First-principles data

amorphous Al2O3 on (-201) β-Ga2O3, O vacancy (charge 0; 0.8 Å into the β-Ga2O3 from the interface; nearest its centre are Ga at 1.5 Å, Ga at 1.9 Å and Ga at 2.3 Å) in a stack by PBEsol on HSE06 geometries (remark: atoms' shifts narrowly missed their lab check; one small model of the interface; the glass has partly ordered) → defect-induced initial-state ΔEB(Ga 2p) for one atom at a distance of 1.5 Å from the defect center -0.11 eV, defect-induced initial-state ΔEB(Ga 2p) for one atom at a distance of 1.9 Å from the defect center 0.30 eV, defect-induced initial-state ΔEB(Ga 2p) for one atom at a distance of 2.3 Å from the defect center 0.43 eV, defect-induced initial-state ΔEB(O 1s) for one atom at a distance of 2.6 Å from the defect center 0.41 eV, defect-induced O 1s BE shift without final-state effects (one atom 2.7 Å from the defect center, lower signed value of the 2 site types there) -0.14 eV, defect-induced initial-state O 1s binding-energy shift for one atom 2.7 Å from the defect center (higher-valued of 2 site types at that distance) 0.15 eV
Si3N4 on polar Al0.25Ga0.75N surfaces, interstitial H (charge -1; 4.6 Å into the Al0.25Ga0.75N from the interface at the N face (000-1) of Al0.25Ga0.75N; nearest its centre are H at 0.0 Å, Al at 1.8 Å and Al at 1.8 Å) in a stack by PBEsol on HSE06 geometries (remark: atoms' shifts narrowly missed their lab check; one small model of the interface) → defect-induced initial-state ΔEB(Ga 2p) for one atom at a distance of 2.6 Å from the defect center -0.33 eV, defect-induced initial-state ΔEB(Al 2p) for one atom at a distance of 2.7 Å from the defect center -0.33 eV, defect-induced initial-state ΔEB(Ga 2p) for one atom at a distance of 3.6 Å from the defect center -0.50 eV, mean initial-state Al 2p core-electron binding energy shift (ΔCEBE) induced by the defect on 2 atoms lying 3.7 Å from its centre -0.50 eV, defect-induced initial-state ΔEB(Ga 2p) for one atom at a distance of 3.7 Å from the defect center -0.50 eV
Al2O3 on (0001) GaN, N vacancy (charge +3; 0.9 Å into the GaN from the interface at the N face (000-1) of GaN; nearest its centre are Ga at 2.4 Å, Ga at 2.4 Å and Ga at 2.5 Å) in a stack by PBEsol on HSE06 geometries (remark: atoms' shifts narrowly missed their lab check; one small model of the interface; the glass has partly ordered) → mean initial-state Ga 2p core-electron binding energy shift (ΔCEBE) induced by the defect on 2 atoms lying 2.4 Å from its centre 2.01 eV, defect-induced initial-state ΔEB(Ga 2p) for one atom at a distance of 2.5 Å from the defect center 2.00 eV, defect-induced initial-state ΔEB(Al 2p) for one atom at a distance of 2.5 Å from the defect center 1.03 eV, defect-induced initial-state ΔEB(O 1s) for one atom at a distance of 2.5 Å from the defect center 1.58 eV, defect-induced initial-state ΔEB(O 1s) for one atom at a distance of 2.6 Å from the defect center 1.16 eV, defect-induced initial-state ΔEB(O 1s) for one atom at a distance of 2.8 Å from the defect center 1.41 eV
amorphous HfO2/amorphous In3GaZn2O8 heterostructure, O vacancy with added 2 H (charge +4; 2.1 Å into the amorphous In3GaZn2O8 from the interface; nearest its centre are H at 1.5 Å, H at 1.6 Å and O at 1.9 Å) in a stack by PBEsol on HSE06 geometries (remark: atoms' shifts narrowly missed their lab check; one small model of the interface; includes a wider rearrangement of the stack; the passivant doesn't stay bonded at the defect) → defect-induced initial-state ΔEB(Ga 2p) for one atom at a distance of 3.8 Å from the defect center 1.14 eV
Al2O3 film on a cation-terminated (001) In0.5Ga0.5As substrate, Ga dangling bond (backed by two As and one O) with added OH (charge 0; 0.2 Å into the amorphous Al2O3 from the interface; nearest its centre are O at 0.6 Å, H at 1.0 Å and Ga at 1.4 Å) in a stack by PBEsol on HSE06 geometries (remark: atoms' shifts narrowly missed their lab check; one small model of the interface; the alloy is an ordered stand-in) → defect-induced initial-state ΔEB(Ga 2p) for one atom at a distance of 1.4 Å from the defect center -0.19 eV, defect-induced initial-state ΔEB(O 1s) for one atom at a distance of 2.7 Å from the defect center 0.00 eV, defect-induced initial-state ΔEB(O 1s) for one atom at a distance of 2.9 Å from the defect center 0.23 eV, defect-induced initial-state ΔEB(As 3d) for one atom at a distance of 3.0 Å from the defect center -0.03 eV, defect-induced initial-state ΔEB(O 1s) for one atom at a distance of 3.1 Å from the defect center -0.03 eV, defect-induced initial-state ΔEB(As 3d) for one atom at a distance of 3.3 Å from the defect center 0.02 eV
SiO2 on the polar faces of Al0.25Ga0.75N, Ga dangling bond (backed by three N) with Si in place of the Ga (charge +1; spin moment 1 μB; 0.8 Å into the Al0.25Ga0.75N from the interface at the metal face (0001) of Al0.25Ga0.75N; nearest its centre are Si at 0.0 Å, N at 1.8 Å and N at 1.8 Å) in a stack by PBEsol on HSE06 geometries (remark: atoms' shifts narrowly missed their lab check; one small model of the interface) → defect-induced initial-state Ga 2p binding-energy shift for one atom 3.2 Å from the defect center (higher-valued of 2 site types at that distance) 0.77 eV, mean initial-state Al 2p core-electron binding energy shift (ΔCEBE) induced by the defect on 2 atoms lying 3.2 Å from its centre 0.70 eV, defect-induced initial-state ΔEB(O 1s) for one atom at a distance of 3.3 Å from the defect center 0.80 eV, defect-induced initial-state ΔEB(O 1s) for one atom at a distance of 3.6 Å from the defect center 0.47 eV, defect-induced initial-state ΔEB(N 1s) for one atom at a distance of 3.6 Å from the defect center 0.42 eV